Calculated properties

- AgLaCaTe3 (space group P21/m, #11): r²SCAN+rVV10 V/N 32.1 Å^3/atom
- YbFeP2O8 (space group C2/m, #12): r²SCAN+U V/N 11.8 Å^3/atom